Crystal	Space group	System	Method	Remark	Result
monoclinic HfO$_2$, space group P21/c	-	in-plane lattice fixed to the polar phase's (101) plane at -2% biaxial strain, most stable orientation of this phase	HSE06 on r2SCAN+rVV10 geometries	not checked against measurements; the monoclinic phase is strongly distorted	energy of the highest filled state with respect to the polar Pca2_1 film's, with the anions as the alignment reference -0.10 eV; anion-aligned conduction band edge, with the polar Pca21 film's conduction band edge as zero 0.04 eV
α-quartz silicon(IV) oxide	-	Se at the O position, total magnetization (μB): 1 for q = -1, 0 for q = -2, metastable minimum for q = -2	r2SCAN	one charge is never the lowest (negative U); it has rearranged away from the named sites; one vibration describes it poorly; one charge would lose its carrier to a band; such barriers missed their lab check, and real ones can be far lower	classical barrier for electron capture at charge state -1 (configuration-coordinate diagram) 1.23 eV
Ru(0001), with a quarter layer of O in hcp hollows (2×2)	-	Si atom (bonded to 2 H and 2 I, and to O of the surface) of intact adsorbed SiH2I2, coverage 0.99 per nm²	r2SCAN+rVV10	at best metastable, as a reacted form is lower	Si-H bond distance 1.48 Å; length of the shortest silicon–iodine bond 2.56 Å; d$_{max}$(Si–I) 2.75 Å; adsorbate–substrate bond distance d(Si–O) 1.81 Å; height above the topmost non-hydrogen atom of the adsorbate-free surface 2.0 Å
bare amorphous InGaZnO$_4$ substrate	-	Sn atom (bonded to 4 N, and to 2 O of the surface) of intact adsorbed Sn(NMe2)4, adsorbed at an areal density of 0.86/nm²	r2SCAN ΔSCF on r2SCAN+rVV10 geometries	its lab check passed, but had no case like this; one small patch, and a learned potential made the glass; its calibration, in a metal, may not carry over	Sn 3d5/2 BE (vs. E$_{vac}$ of the adsorbate-free surface, one-point calibration to experiment) 492.46 eV
polar orthorhombic Hf$_{0.5}$Zr$_{0.5}$O$_2$ (space group 29) with cation-site Sr at 3.12% and compensating O vacancies on 1.56% of the O sublattice	-	one Zr$_{16}$Hf$_{15}$SrO$_{63}$ quasi-random supercell as a single-domain (111) film, equibiaxial strain of +1%, Voigt axes set with 1 on the long axis and 3 on the polarization vector counted from the fluorite structure	PBEsol	not checked against measurements	stiffness coefficient C44 80 GPa; stiffness coefficient C55 73 GPa; stiffness coefficient C66 106 GPa
hafnium(IV) silicate	I4$_1$/amd	interstitial F	DD-RSH-CAM	a lower state may be missing; the guest may have taken a host atom's site; this method missed its lab check	transition level ε(2+/3+) measured from the VBM 0.41 eV; transition level ε(2+/3+) measured down from the CBM 8.45 eV
H-capped silicon (100)-(2×1) surface, one H on each atom of the dimers	-	reaction Si-H* + Mo(NMe2)4 → Si-NMe2* + MoH(NMe2)3 (Mo(NMe2)4 = tetrakis(dimethylamido)molybdenum), in-plane cell area 1.18 nm², pressure of the gas 10 Pa	transition-state theory on rev-vdW-DF2//r2SCAN+rVV10	this method missed its lab check on sticking probabilities; an electron probably moves on adsorption; from a constrained structure, not a true saddle; with estimated vibrations	lg(r$_{net}$ / s⁻¹) per site, competing pathways excluded, T = 150 °C -4.8; lg(r$_{net}$ / s⁻¹) per site, competing pathways excluded, T = 250 °C -4.1; lg(r$_{net}$ / s⁻¹) per site, competing pathways excluded, T = 350 °C -3.6; lg(r$_{net}$ / s⁻¹) per site, competing pathways excluded, T = 450 °C -3.2
aqueous cleavage of the Si-O bond of Si(CH2NH2)(OH)2-OSiH3 (a cluster model of a low-k film or a silane's monolayer) by water	-	microsolvated by 3 additional waters, in pure water, associative channel	PBE0-D3(BJ)/SMD//B3LYP-D4	this method missed its lab check; the change with temperature is unreliable	log10 of the Eyring rate constant per bond (s⁻¹) in pure water at 80 °C 4.7; log10 of the Eyring rate constant per bond (s⁻¹) in pure water at 160 °C 6.1
clean copper (111) surface	-	reaction C6H4N3* + H2 → benzotriazole + H* at a full inhibitor layer of benzotriazole (bound by benzotriazole → C6H4N3* + ½ H2; 4.7 per nm²), 1.48 nm² surface unit cell	rev-vdW-DF2//r2SCAN+rVV10	r2SCAN+rVV10 missed its lab check on layers' densities and losses; other bonds change too	ΔE, separated reactants → separated products 0.77 eV; by-product desorption energy 1.15 eV
La(C$_2$H$_4$NO$_2$)(H$_2$O)$_8$²⁺ (aq)	-	tricapped trigonal prismatic, singlet, ligand bound by 1 carboxyl O; ligand, in any protonation state: glycinate	ωB97M-V/SMD//B3LYP-D4 with no outer waters	-	intrinsic atomic orbital (IAO) charge of the La atom 1.71 e; intrinsic atomic orbital charge on the glycinate ligand -0.58 e; ⟨q$_{IAO}$⟩ of the H₂O ligands 0.11 e; max q$_{IAO}$(H) 0.426 e
SiCl$_2$* ⟶ SiCl* + Cl* dissociation on the mixed Ru/Si-terminated (110) facet of RuSi (CsCl type)	-	-	RPBE//rev-vdW-DF2	not checked against measurements	ΔE$_{rxn}$ (species adsorbed separately) 0.52 eV
gaseous P(vinyl)	-	name: vinylphosphorus	ωB97M-V without VV10//ωB97X-D3(BJ)	-	electric dipole moment 0.48 D
clean cobalt (0001) surface	-	bis(ethylcyclopentadienyl)ruthenium adsorbed on a full inhibitor layer of 3-hexyne (bound by hexyne → C6H9* + ½ H2; 3.4 per nm²), 1.47 nm² surface unit cell	optB88-vdW//r2SCAN+rVV10	not checked against measurements	molecular E$_{ads}$, negative for exothermic adsorption -0.90 eV
a-Si$_3$N$_4$ with an areal density of 4.3 per nm² for NH$_2$ and 4.3 per nm² for NH	-	reaction [C2F3O2]* + MoO2Cl2 → Cl* + [C2F3O2]MoO2Cl at a full inhibitor layer of CF3COOH (bound by CF3COOH + NH2* → C2O2F3* + NH3; 3.4 per nm²), less one molecule per cell,, in-plane cell area 1.16 nm², pressure of the gas 10 Pa	transition-state theory on HSE06-D3(BJ)//r2SCAN+rVV10	not checked against measurements; its edge-sharing tetrahedra may be unusually reactive; one patch of a glass that a learned potential made; the slab has a lower form; with estimated vibrations	lg(r$_{net}$ / s⁻¹) per site, competing pathways excluded, T = 250 °C -10.1; lg(r$_{net}$ / s⁻¹) per site, competing pathways excluded, T = 400 °C -8.0; lg(r$_{net}$ / s⁻¹) per site, competing pathways excluded, T = 550 °C -6.7
wurtzite-type AlN with indium substituted on 8.33% of the cation sites	-	(0001) film, +3% epitaxial strain, one Al$_{44}$In$_4$N$_{48}$ SQS supercell, single-domain state	PBEsol	not checked against measurements	stiffness coefficient C11 311 GPa; stiffness coefficient C12 94 GPa; stiffness coefficient C13 102 GPa; stiffness coefficient C33 263 GPa; stiffness coefficient C44 112 GPa
the aqueous cleavage of the B-O bond of B(OH)2-OSi(OH)3 (a cluster model of borosilicate glass) by H3PO4	-	2 further explicit waters, etchant at 1 mol/L, an alternative to the lowest path found, associative path	ωB97M-V/C-PCM//B3LYP-D4	this method missed its lab check	maximum Gibbs energy rise from the reactants or any minimum to a later transition state at 25 °C 58.6 kJ/mol